DFT results

[ωB97M-V/SMD//B3LYP-D4] the third transition state in the aqueous cleavage of the Si-Si bond of Si(OH)3-Si(OH)3 (a cluster model of silicon) by OH⁻, 3 further explicit waters, etchant at 1 mol/L, associative path; at this point: 2 H transfers: IAO partial charge of the central Si = 1.92 e, IAO charge on the leaving Si = 1.18 e
[r2SCAN meta-GGA] O vacancy whose neighbors include 2 N in place of 2 O, near the interface of a-HfO2 on a-SiO2, 0.3 Å into the a-HfO2 from interface 1 (remark: one site in one model; a metastable level in HSE06; involves a charge at which two N have bonded as N2 or its anion; includes a wider rearrangement of the stack; its depth differs with its charge; the same calculation in HSE06 missed its lab check): +2/+1 CTL referenced to the VBM of amorphous HfO2 = 0.47 eV
[PBEsol ΔSCF on r2SCAN+rVV10 geometries] clean Cu(111) surface, C atom (bonded to 3 H and N; one of 2 alike) of intact adsorbed (3-dimethylaminopropyl)dimethylindium, adsorbate coverage of 1.14 per nm² (remark: not checked against measurements; partly dissociated, with a bond stretched by over 18%; at best metastable, as a reacted form is lower): core-level C 1s binding-energy shift (relative to C bonded to 3 H and N in gaseous InMe2(dmp), after adding the adsorbate-free surface's work function) = -1.54 eV
[r2SCAN molecular dynamics] bare monoclinic HfO2(-111) slab, recoil ejection of O from the surface, one trajectory, outermost O atom with 2 O-Hf bonds to the surface given 16.11 eV at 50° from the outward surface normal, random unshadowed azimuth, cell area 1.31 nm², T = 0 K: F_restoring on O at t = 5.99 fs = 4.92 eV/Å, F_restoring on O at t = 13.85 fs = 2.33 eV/Å, F_restoring on O at t = 22.92 fs = 1.28 eV/Å, F_restoring on O at t = 33.45 fs = 1.02 eV/Å, F_restoring on O at t = 45.4 fs = 0.85 eV/Å, F_restoring on O at t = 59.94 fs = 0.36 eV/Å
[r2SCAN+rVV10] (100) face of germanium in the 2×1 reconstruction, with each dimer passivated by one OH and one H and OH confined to one side of the row, etch step (*Ge)2(*GeH)Ge(OH) + HCl(g) → (*Ge)2GeCl(OH) + *GeH2 (HCl breaking the Ge-Ge dimer bond), at the Ge (initially O 1.80 Å, Ge 2.44/2.45/2.51 Å) where the 2.51 Å bond breaks, 1.28 nm² cell area (remark: this method missed its lab check on barriers; a higher saddle may lie on the way; a lower path may exist; a proton is already shared or passed in the adsorbed state): E(TS) − E(adsorbed reactants) = 1.64 eV
[rev-vdW-DF2] NH2/NH-terminated amorphous Si3N4 (4.3 NH2/nm², 4.3 NH/nm²), band of the Si-N stretch of NH2 bonded to Si (mixed with the motion of the slab's own bonds; 6 modes per cell), cell area 1.2 nm² (remark: one small patch, and a learned potential made the glass): bond length averaged over the stretching bonds = 1.744 angstrom
[TASK on r2SCAN geometries] In-doped CdTe (F-43m, 9.0×10²⁰ cm⁻³, 6.25% of Cd sites substituted), periodically arranged neutral impurities, cell dimensions from r2SCAN+rVV10 for the undoped crystal, no spin-orbit interaction (remark: not checked against measurements; its carriers are neither clearly free nor bound; the conduction band edge is ill-defined): shift ΔE of the lowest CBM-derived majority-spin level upon doping = -0.546 eV, lowest majority-spin CBM sublevel spectral weight = 61 %, doping-induced shift of the second-lowest sublevel of the split conduction band edge (majority spin) = 0.489 eV, spectral weight of the second-lowest level into which the conduction band edge splits, majority spin = 37 %
[RPBE on r2SCAN geometries] V on Ni's site in amorphous Ni55W45, mean over sites (remark: not checked against measurements; a learned potential made the glass): substitutional energy with respect to bulk vanadium and bulk nickel = -0.01 eV
[r2SCAN meta-GGA] BAs (space group F-43m), Fe on B's site at the B core of the 30° Shockley partial, Burgers vector 1/6⟨112⟩, line along ⟨110⟩, glide plane (111), core structure: glide set, with its core atoms paired along the line, one defect per 13.5 Å of line (remark: an electronic state is unsure): nearest-neighbor distance of Fe at the dislocation core, charge state 0 = 2.28 angstrom, Loewdin partial charge of the iron atom at the dislocation core, for overall defect charge 0 = 0.76 e, m_Hirshfeld(Fe) at the dislocation core, q = 0 = 2.62 μB, distance r from the core center, most stable site, charge state 0 = 2.9 angstrom, excess Voronoi cell volume in the defect-free core at its preferred segregation site (charge state 0) = 6.6 %
[rev-vdW-DF2] atomic B on the Si-terminated MnP-type RhSi(011) surface, axes b < a < c, 1.3 B atoms/nm², most stable site: B local vibrational mode (LVM) frequency, lowest of three, host frozen = 244 1/cm, B vibrational frequency (second highest of three modes, frozen lattice) = 413 1/cm, B vibrational frequency (highest of three modes, frozen lattice) = 543 1/cm
[r2SCAN+rVV10] alpha-cristobalite SiO2 (101) surface carrying 4.9 × 10¹⁴ single silanols/cm², band of the antisymmetric Ti-O stretch of O bonded to C and Ti (mixed with the O-C stretch of CH3 bonded to O; one mode per cell) at the reacting site after the step Hf-O-H* + Ti(OMe)4 → Hf-O-Ti(OMe)3* + MeOH (earlier: HfCl4 binds at O-H and loses Cl as HCl, then H2O replaces the grafted group's Cl with OH, releasing HCl (three times)), cell area 1.6 nm² (remark: not checked against measurements; the product may have lower forms): per-cell infrared absorption intensity for light polarized normal to the surface = 42 km/mol
[RPBE ΔSCF on r2SCAN+rVV10 geometries] TiN(111) with a complete NH monolayer at the would-be N positions, S atom (in F4S, which has no bond to the surface; bonded to 4 F) of reacted SF6 (split into F4S (with no bond to the surface) and 2 × F (on Ti)), adsorbate coverage of 1.08 per nm² (remark: not checked against measurements; an idealized termination; other products may be lower; a charge-transfer final state, so the main line may lie higher): shift in S 2p3/2 core ionisation energy (binding energy plus adsorbate-free surface work function) relative to sulfur attached to 6 F in SF6 gas = -8.98 eV
[GGA-PBEsol] molybdenum (space group Im-3m), Ir_Mo at a ⟨100⟩-type edge dislocation, b = ⟨100⟩, line direction ⟨011⟩, slip plane (011), defect spacing of 8.9 Å along the line: shortest interatomic distance to Ir at the core = 2.55 angstrom, net charge of Ir at the dislocation core from Löwdin population analysis = 0.24 e, lowest-energy site to core center distance = 1.7 angstrom, Voronoi excess volume of its most favourable core site before segregation = -6.2 %
[r2SCAN with HSE06 band edges] LiNbO3-type lithium metatantalate, substitutional Ag impurity at the Ta site: ZPL position for hole capture by a center of charge -3 = 2.78 eV, d_FC (hole capture, initial charge state -3) = 0.89 eV, avg. phonon energy (h⁺ capture at q = -3) = 77 meV, lower limit of the Huang-Rhys parameter for hole capture at q = -3 = 11.6, classical barrier height E_b for nonradiative h⁺ capture at q = -3 = 1.01 eV, full width at half maximum of the emission band at room temperature for hole capture at charge -3 = 0.65 eV
[RPBE] C diffusion along the Σ11 [1-10] symmetric tilt boundary with a (113) boundary plane in fcc Ag (remark: the same calculation in r2SCAN missed its lab check): solute segregation energy from the preferred site in bulk silver (negative for binding) = -0.18 eV
[HSE06 hybrid DFT] alpha-Al2O3 (space group R-3c), C on O's site next to interstitial Cu, in its lowest form at each charge (remark: the spin is unsure; the supercell may bias an open shell's anisotropy; not checked against measurements): lowest eigenvalue of the elastic dipole tensor in charge state +1, with the Fermi level at the VBM (positive for lattice expansion) = 14.0 eV, intermediate principal component of the defect elastic dipole in charge state +1, Fermi energy at the valence-band maximum, positive for a defect that expands the host = 16.1 eV, elastic dipole tensor, max. principal value (q = +1, E_F at VBM, > 0 for expansion) = 40.6 eV
[r2SCAN+rVV10] 4H-SiC(000-1), with one H on each top C atom, etch step (*Si)3CH + HF(g) + H2O(g) → (*Si)3CF + H2(g) + H2O(g) (HF replacing H, with H2O as the proton's relay), 0.98 nm² cell (remark: not checked against measurements; on the hexagonally stacked one of this polytype's two terraces): total binding energy of the two coadsorbed reactants relative to the free molecules and surface (negative if bound) = -0.74 eV, overall reaction energy (isolated reactants to isolated products) = 1.38 eV
[r2SCAN meta-GGA] titanium substituting for aluminum at the coincidence interface of NiAl(110) with N-terminated wurtzite-type AlN(000-1), substitution at the most open Al site, coverage one solute per 0.93 nm², 8 and 11 surface cells matched, relative rotation 12.4°, AlN strained 3.7% and -2.7% (remark: not checked against measurements; an idealized interface, with no sites tried inside the AlN): energy change on moving the solute from a substitutional site in bulk NiAl to the segregation site = -0.31 eV
[LC-ωPBE-D3(BJ)/SMD//B3LYP-D4] aqueous oxidation of the Si-Si bond of SiH(OSiH3)(SiH3)-SiH3 (a cluster model of silicon's native oxide) by H2O2 with F⁻, stepwise oxidation mechanism, with 3 additional explicit waters, etchant as a preformed complex at 1 M (remark: this method missed its lab check; the change with temperature is unreliable): log10 of the reaction rate per bond in 1/s from the Eyring equation at 80 °C with the preassociated etchant complex at 1 M = -3.4
[r2SCAN molecular dynamics] clean Si(100)-p(2×2) with buckled dimers, one impact of a neutral 25 eV Cl atom, incidence: normal, impact parameters: 1.79 Å (first-layer Si) and 0.84 Å (Si, 1.4 Å deep), slab temperature: 0 K, depth origin: topmost host atom, positive downward (remark: one trajectory, not a mean): kinetic energy of the substrate at t = 32.5 fs = 5.02 eV, kinetic energy of the substrate at t = 33.5 fs = 6.36 eV, kinetic energy of the substrate at t = 62.6 fs = 13.61 eV, kinetic energy of the substrate at t = 143.9 fs = 5.13 eV, kinetic energy of the substrate at t = 282.7 fs = 7.92 eV, kinetic energy of the substrate at t = 378.7 fs = 8.42 eV
[r2SCAN meta-GGA] hexagonal lanthanum(III) oxide, substitutional N impurity at the O site, total spin moment of 0 μB in the +1 charge state and 1 μB in the 0 charge state, with a metastable structure in the 0 charge state (remark: one charge is never the lowest (negative U); this method missed its lab check): ε(0/+) − E_v = 3.58 eV, E_c − ε(0/+) = 0.64 eV
[rev-vdW-DF2] transition state of P penetration into the Si-terminated tetragonal MoSi2(112) surface, P coverage 1.2 atoms/nm², between the most stable surface site and the most stable subsurface site up to 2.15 Å deep (remark: the saddle leads to a state with a displaced host atom): perpendicular height of phosphorus measured from the outermost atoms of the clean surface = -1.79 angstrom, r(P–nearest Si) = 2.23 angstrom, r(P–nearest Mo) = 2.26 angstrom, net Bader charge of P = -1.31 e
[RPBE//rev-vdW-DF2] MoO2Cl2 adsorbate on the silicon-terminated (110) face of Mo3Si already covered by 8.9 additional silicon atoms per square nanometer, surface cell area 1.35 nm² (remark: the same calculation in rev-vdW-DF2 missed its lab check on clean surfaces; an adsorbed state may be short-lived; it may split as it lands): change in adsorption energy relative to the clean surface (positive = weaker binding) = -0.04 eV
[detailed balance with unit sticking on optB88-vdW//rev-vdW-DF2] Ni(CH2CHCH2)2 adsorbed on Al-terminated Ni2Al3(10-11) (remark: the same calculation in rev-vdW-DF2 missed its lab check on binding energies; some starts fell apart, so it may be short-lived): log10 k_des (s⁻¹) at 200 °C = -19.7, log10 k_des (s⁻¹) at 300 °C = -13.3, log10 k_des (s⁻¹) at 400 °C = -8.9